{"compound": "InGaZnO₄ with an amorphous structure", "system": "O atom (neighbours Zn at 1.97 Å (which has 4 O), Zn at 1.98 Å (4 O), In at 2.09 Å (5 O), Zn at 2.27 Å (4 O); 2.37 Å from the defect) at an O vacancy (charge 0; the missing O was bonded to 1 In and 3 Zn; nearest metals Zn at 1.7 Å, Zn at 1.9 Å, In at 2.0 Å, Zn at 2.5 Å and Ga at 3.5 Å)", "method": "r2SCAN meta-GGA", "remark": "not checked against measurements; a learned potential made the glass; it may ionize in a larger cell; with the core hole its sign may differ", "initial-state ΔBE(O 1s) vs. the O mean in the defect-free film [eV]": -0.01, "initial-state chemical shift of the O 1s XPS binding energy from the same atom's defect-free value [eV]": 0.67}